crystal, symmetry, method, remark, formation energy [eV per atom]
CuInO6Sn2, "Amm2, orthorhombic", r2SCAN meta-GGA, -, -1.24
CrTa, "Cmmm, orthorhombic", DFT (PBEsol), -, 0.15
B3Fe2Ni, "Cmcm, orthorhombic", DFT (PBEsol), doubtful: it includes the strain energy of another functional's geometry, -0.41
Al6NbTi, "P4/mmm, tetragonal", DFT (PBE), -, -0.41